La6Ge2TeSe3 (space group C2/m) by r²SCAN+rVV10 => bulk modulus 66 GPa
monoclinic K₂BiInS₄ (potassium bismuth indium sulfide) (space group P2/m, #10) by r²SCAN+rVV10 => electron density of states mass 0.32 m_e, effective density of conduction states at 300 K 4.5e+18 per cm³, distance to the next conduction band 0.52 eV, hole mass 1.4 m_e, hole density of states mass 3.4 m_e, effective density of valence states at 300 K 1.6e+20 per cm³
tetragonal PdInSb (palladium indium antimonide) (space group P4₂/mmc, #131) by r2SCAN meta-GGA => states at Fermi level with spin-orbit coupling 0.32 per eV per atom
monoclinic LiB₂PO₆ (space group C2/c, #15) by r2SCAN meta-GGA => electron mass (normal to the bc plane) 0.55 m_e, electron mass (along b) 0.57 m_e, electron mass (along c) 0.72 m_e
triclinic Ca₂Ge(PO₄)₂·2H₂O (space group P-1, #2) by r2SCAN meta-GGA => field gradient Vzz (Ca) -1.25 ×10²¹ V/m², field gradient's asymmetry (Ca) 0.57, quadrupole coupling size (Ca) 1.23 MHz, highest NQR line (Ca) 0.255 MHz, field gradient Vzz (Ge) -3.98 ×10²¹ V/m², field gradient's asymmetry (Ge) 0.68
Mn3Pd5 (space group P4/mmm) by r2SCAN meta-GGA => plasma frequency 3.92 eV, rms Fermi velocity 5.83 ×10⁵ m/s, resistivity times mean free path 20.5 ×10⁻¹⁶ Ω m², lowest plasma frequency 3.25 eV, highest plasma frequency 4.22 eV, resistivity times mean free path along best axis 17.5 ×10⁻¹⁶ Ω m²
monoclinic intermetallic La₃Ag₄Sn₂ (space group C2/m, #12) by r2SCAN meta-GGA => mean Bader basin volume (La) 24.0 Å³, mean Bader basin volume (Ag) 25.6 Å³, mean Bader basin volume (Sn) 31.8 Å³
monoclinic intermetallic Cu₂Au₄Zn₅ (space group P2/m, #10) by r2SCAN meta-GGA => formation energy -0.1 eV/atom